DFT results

According to r²SCAN+rVV10, C12H20N6O2 in P-1 has a G of 5.9 GPa, a Young's modulus of 15.3 GPa, a Poisson's ratio σ of 0.30, a crystallographic density D_x of 1.44 g/cc, a bulk modulus under hydrostatic loading of 12.4 GPa and a universal elastic anisotropy index of 3.6. At the r²SCAN+rVV10 level, Cu2MoSe4 in I-42m shows a G of 19.7 GPa, a Young's modulus of 48.6 GPa, a Poisson's ratio σ of 0.23, a crystallographic density D_x of 5.51 g/cc, a bulk modulus under hydrostatic loading of 25.6 GPa and a universal elastic anisotropy index of 1.9. At the r2SCAN meta-GGA level, SnVTi2 in P4/mmm shows a G of 60.8 GPa, a Young's modulus of 154 GPa, a Poisson's ratio σ of 0.27, a crystallographic density D_x of 6.38 g/cc, a bulk modulus under hydrostatic loading of 111 GPa and a universal elastic anisotropy index of 0.65. At the r²SCAN+rVV10 level, CaSrTe4 in P4/nbm shows a G of 23.9 GPa, a Young's modulus of 59.5 GPa, a Poisson's ratio σ of 0.25, a crystallographic density D_x of 5.41 g/cc, a bulk modulus under hydrostatic loading of 38.4 GPa and a universal elastic anisotropy index of 1.3. At the r2SCAN meta-GGA level, Cr3Al2CuS8 in R3m shows a G of 49.9 GPa, a Young's modulus of 128 GPa, a Poisson's ratio σ of 0.28, a crystallographic density D_x of 3.59 g/cc, a bulk modulus under hydrostatic loading of 98.1 GPa and a universal elastic anisotropy index of 0.21. At the r²SCAN+rVV10 level, rhombohedral graphite (C) shows a G of 121 GPa, a Young's modulus of 292 GPa, a Poisson's ratio σ of 0.20, a crystallographic density D_x of 2.28 g/cc, a bulk modulus under hydrostatic loading of 37.7 GPa and a universal elastic anisotropy index of 103. When C (diamond, Fd-3m) is measured, the shear modulus is 511.1 GPa (single crystal, unrelaxed, resolved on {111}<110> slip system, from measured elastic constants), the Young's modulus is 1100 GPa, the Poisson's ratio is 0.07 (298 K) and the bulk modulus is 445 GPa (adiabatic). When C (phase not stated) is measured, the density is 3.5 g/cm³ (293 K, higher of two allotrope values). At the r2SCAN meta-GGA level, TiCuNaS3 in Pnma shows a G of 23.4 GPa, a Young's modulus of 60.1 GPa, a Poisson's ratio σ of 0.29, a crystallographic density D_x of 3.47 g/cc, a bulk modulus under hydrostatic loading of 42.1 GPa and a universal elastic anisotropy index of 3.1. At the r2SCAN meta-GGA level, ThBC in P4122 shows a G of 76.9 GPa, a Young's modulus of 194 GPa, a Poisson's ratio σ of 0.26, a crystallographic density D_x of 9.29 g/cc, a bulk modulus under hydrostatic loading of 134 GPa and a universal elastic anisotropy index of 0.76. Experiment gives it a density of 9.47 g/cm³ (from unit cell). According to r2SCAN meta-GGA, Ga4Pd2Mg3 in C2/m has a G of 32.6 GPa, a Young's modulus of 87.0 GPa, a Poisson's ratio σ of 0.33, a crystallographic density D_x of 6.18 g/cc, a bulk modulus under hydrostatic loading of 84.4 GPa and a universal elastic anisotropy index of 1.5. At the r2SCAN meta-GGA level, Al4Pt3PdBa2 in P-4m2 shows a G of 19.3 GPa, a Young's modulus of 53.7 GPa, a Poisson's ratio σ of 0.39, a crystallographic density D_x of 8.47 g/cc, a bulk modulus under hydrostatic loading of 84.6 GPa and a universal elastic anisotropy index of 3.0. At the r2SCAN meta-GGA level, ZnCuHf in P-62m shows a G of 65.4 GPa, a Young's modulus of 170 GPa, a Poisson's ratio σ of 0.30, a crystallographic density D_x of 10.9 g/cc, a bulk modulus under hydrostatic loading of 140 GPa and a universal elastic anisotropy index of 1.6. At the r2SCAN meta-GGA level, GaZrCu2 in Fm-3m shows a G of 44.3 GPa, a Young's modulus of 120 GPa, a Poisson's ratio σ of 0.36, a crystallographic density D_x of 8.10 g/cc, a bulk modulus under hydrostatic loading of 142 GPa and a universal elastic anisotropy index of 0.87. At the r2SCAN meta-GGA level, AgCu5 in P4/mmm shows a G of 44.2 GPa, a Young's modulus of 121 GPa, a Poisson's ratio σ of 0.36, a crystallographic density D_x of 9.46 g/cc, a bulk modulus under hydrostatic loading of 148 GPa and a universal elastic anisotropy index of 3.0. According to r2SCAN meta-GGA, W2V2TaSi10 in I4/mmm has a G of 177 GPa, a Young's modulus of 414 GPa, a Poisson's ratio σ of 0.17, a crystallographic density D_x of 7.76 g/cc, a bulk modulus under hydrostatic loading of 205 GPa and a universal elastic anisotropy index of 0.51. At the r2SCAN meta-GGA level, Ni7Ca2P4 in Pmn21 shows a G of 72.1 GPa, a Young's modulus of 185 GPa, a Poisson's ratio σ of 0.28, a crystallographic density D_x of 5.93 g/cc, a bulk modulus under hydrostatic loading of 140 GPa and a universal elastic anisotropy index of 0.10. At the r²SCAN+rVV10 level, C12H10N2PtS2 in C2/c shows a G of 4.7 GPa, a Young's modulus of 12.5 GPa, a Poisson's ratio σ of 0.33, a crystallographic density D_x of 2.51 g/cc, a bulk modulus under hydrostatic loading of 11.5 GPa and a universal elastic anisotropy index of 4.1. According to r²SCAN+rVV10, SnSr2SbAs in P21/m has a G of 14.7 GPa, a Young's modulus of 38.6 GPa, a Poisson's ratio σ of 0.31, a crystallographic density D_x of 4.79 g/cc, a bulk modulus under hydrostatic loading of 33.8 GPa and a universal elastic anisotropy index of 0.79. At the r2SCAN meta-GGA level, NiBiSe in Pmn21 shows a G of 39.9 GPa, a Young's modulus of 103 GPa, a Poisson's ratio σ of 0.29, a crystallographic density D_x of 9.22 g/cc, a bulk modulus under hydrostatic loading of 81.7 GPa and a universal elastic anisotropy index of 0.09. At the r2SCAN meta-GGA level, Pd5RhCa6 in Cmmm shows a G of 18.3 GPa, a Young's modulus of 50.1 GPa, a Poisson's ratio σ of 0.37, a crystallographic density D_x of 5.73 g/cc, a bulk modulus under hydrostatic loading of 63.7 GPa and a universal elastic anisotropy index of 2.1. According to r2SCAN meta-GGA, Al3Li4Ge3O12Cl sodalite has a G of 30.2 GPa, a Young's modulus of 76.5 GPa, a Poisson's ratio σ of 0.27, a crystallographic density D_x of 2.90 g/cc, a bulk modulus under hydrostatic loading of 55.0 GPa and a universal elastic anisotropy index of 0.68. According to r2SCAN meta-GGA, La5ScAg6 in Immm has a G of 16.4 GPa, a Young's modulus of 44.6 GPa, a Poisson's ratio σ of 0.36, a crystallographic density D_x of 7.31 g/cc, a bulk modulus under hydrostatic loading of 54.6 GPa and a universal elastic anisotropy index of 0.32. At the r2SCAN meta-GGA level, ReDy2C2 in Pnma shows a G of 79.4 GPa, a Young's modulus of 198 GPa, a Poisson's ratio σ of 0.25, a crystallographic density D_x of 10.8 g/cc, a bulk modulus under hydrostatic loading of 132 GPa and a universal elastic anisotropy index of 0.31. According to r2SCAN meta-GGA, Ni2LaBa in Amm2 has a G of 12.5 GPa, a Young's modulus of 31.6 GPa, a Poisson's ratio σ of 0.27, a crystallographic density D_x of 5.95 g/cc, a bulk modulus under hydrostatic loading of 21.5 GPa and a universal elastic anisotropy index of 0.61. At the r2SCAN meta-GGA level, CrMgTeO6 in P-31c shows a G of 109 GPa, a Young's modulus of 274 GPa, a Poisson's ratio σ of 0.25, a crystallographic density D_x of 5.43 g/cc, a bulk modulus under hydrostatic loading of 185 GPa and a universal elastic anisotropy index of 0.44.